The neutral S_{Se} defect in a sheet of TiSSe (36-atom cell, μi = μi(pure element)) was studied in PBEsol, where its formation energy E_f equals -0.32 eV. The neutral v_{Ni} defect in RhNiAs (space group P4/nmm) (24-atom cell, μi = μi(pure element)) was studied in PBEsol, where its formation energy E_f equals 0.49 eV. A neutral In-on-As antisite (next to 1 Al and 3 In) in In3AlP2As2 (space group R3m) (32-atom cell, from the pure elements) was studied in SevenNet-l3i5 (machine-learned potential), where its formation energy E_f equals 1.94 eV. The neutral Ga_{In} defect (next to 1 In and 3 Se) in ordered In0.5Ga0.5S0.75Se0.25 (space group P3m1) ((0001) biaxial strain ε = +1.5%, 32-atom cell, relative to the pure elements) was studied in PBE+D4 (remark: doubtful: it includes the strain energy of another functional's geometry), where its formation energy E_f equals -0.24 eV.